1. Sc3RuCo2Sn3 in P-62m, (10-10) surface, 12.8 Å film: r2SCAN near-Fermi-level density of states (DOS, window half-width ≈ 0.2 eV) 0.627 states/eV per atom, spin polarization near the Fermi level 18.68 %, max. atomic spin moment ms 1.053 μ_B